Simulation summary

Compound  System  Theory  Remark  Gallium 2p core-level binding energy minus its mean value in the film without defects [eV]
amorphous InGaZnO4 of low density (5.24 g/cm³)  Ga atom (neighbours O at 1.83, 1.84 and 1.86 Å; H at 1.63 Å; nearest metal Zn at 3.10 Å; 1.63 Å from the defect) at an O vacancy holding one H (charge -1; as H on metal; the missing O was bonded to 1 In, 1 Ga and 1 Zn; nearest metals Zn at 1.6 Å, Ga at 2.1 Å, In at 2.7 Å, In at 3.6 Å and In at 3.7 Å)  r2SCAN ΔSCF  not checked against measurements; a learned potential made the glass; metals trap two of the electrons, and in HSE06 such forms are almost never as stable as charge +1; includes a lasting rearrangement of the glass; without the cell's charged background, about 0.2 eV higher per unit of positive charge  0.53